Computed values

Crystal	Space group	System	Theory	Remark	Maximum zone-center phonon frequency (no LO-TO splitting) [cm-1]
trigonal Ni$_2$CuIn$_2$	No. 156	-	DFT-PBEsol	without LO-TO splitting	258
Mn4CoGe	Cmmm	-	DFT-PBEsol	doubtful; without LO-TO splitting	298
monoclinic NaLi$_2$Y$_3$S$_6$	No. 12	-	DFT-HSE06	without LO-TO splitting	296
monoclinic NbPt	No. 10	-	MACE-MPA-0 (machine-learned potential)	without LO-TO splitting	206
tetragonal Ti$_2$Fe$_2$Rh$_2$ZnAl	No. 115	-	PET-OMat-S (machine-learned potential)	without LO-TO splitting	347
orthorhombic CuAgSb$_2$O$_4$	No. 31	-	MACE-MPA-0 (machine-learned potential)	doubtful: it relaxed to a cell whose proportions differ from the given one's by over 8%; without LO-TO splitting	539
PuRh3	Pm-3m	+3.6% biaxial strain in the (111) plane	DFT-r2SCAN	without LO-TO splitting	179
tetragonal ZnZr$_4$In$_5$	No. 123	-	PET-OMAD-S (machine-learned potential)	without LO-TO splitting	191
H-type lanthanum disilicate	No. 2	+1.5% uniaxial strain parallel to [010]	DFT-r2SCAN	without LO-TO splitting	1027
Co5Ni7	C2/m	-	PET-OMat-S (machine-learned potential)	without LO-TO splitting	271
monoclinic K$_2$CP$_2$	No. 12	-	optB88-vdW	without LO-TO splitting	1275
trigonal Sr$_2$CuH$_6$	No. 164	-	DFT-r2SCAN	without LO-TO splitting	1260